| Crystal | Symmetry | Method | Modulus of rigidity [GPa] | Young's modulus [GPa] | Poisson coefficient | Density ρ [g cm⁻³] | Bulk modulus under hydrostatic loading [GPa] | Universal anisotropy factor A_U |
|---|---|---|---|---|---|---|---|---|
| AlNi₂Y₂ | Immm, No. 71 | r2SCAN | 37.1 | 98.7 | 0.33 | 5.73 | 95.6 | 0.60 |
| PtY₄PTe₂ | P2/m, No. 10 | r2SCAN+rVV10 | 37.2 | 95.2 | 0.28 | 6.59 | 72.2 | 0.89 |
| Pd7InBi2 | I4/mmm | r2SCAN | 38.5 | 105 | 0.36 | 11.3 | 126 | 1.2 |
| Hf₂N₂Te | P3̄m1, No. 164 | r2SCAN | 77.8 | 199 | 0.28 | 10.4 | 149 | 0.10 |
| Ir₃NiY₂P₄ | P4̄m2, No. 115 | r2SCAN | 52.9 | 145 | 0.37 | 9.83 | 184 | 0.53 |
| NiZr3S6 | R-3 | r2SCAN | 38.8 | 98.1 | 0.26 | 4.42 | 68.0 | 1.1 |
| InSr₂Ge | P2₁/m, No. 11 | r2SCAN | 25.3 | 61.3 | 0.21 | 4.62 | 35.4 | 0.23 |
| BaSrRhGa | R3m | r2SCAN+rVV10 | 7.0 | 19.2 | 0.37 | 4.80 | 22.6 | 3.0 |
| Bi₂Sn₆Ru | P6̄2m, No. 189 | r2SCAN+rVV10 | 13.6 | 37.9 | 0.40 | 8.63 | 60.5 | 0.62 |
| TiAl₂Sr₃O₉ | P3̄m1, No. 164 | r2SCAN | 92.7 | 236 | 0.27 | 4.99 | 173 | 0.01 |
| C7H7NO6Zn | C2/c | r2SCAN+rVV10 | 17.6 | 45.2 | 0.28 | 2.21 | 23.5 | 4.9 |
| ZnZr₂B₂ | Cmmm, No. 65 | r2SCAN | 122 | 291 | 0.19 | 6.59 | 153 | 0.92 |